Computed values

[MACE-MPA-0 (machine-learned potential)] AgAu5O4 (No. 12): bulk modulus = 54 GPa
[DFT (r2SCAN)] V3CrPt4 (No. 139) (remark: doubtful): bulk modulus = 211 GPa
[DFT-PBEsol] SrAgIn2Sn (No. 107): bulk modulus = 51 GPa
[rigid-ion Morse (force field)] Ba2Sr4TiO8 (No. 139): bulk modulus = 67 GPa